crystal & symmetry & theory & volume [Å³ per atom] \\
\hline
trigonal Pt3Ag2Cu & P-3m1, No. 164 & HSEsol & 14.8 \\
trigonal ZrSnS3Se & P3m1, No. 156 & rVV10 & 24.3 \\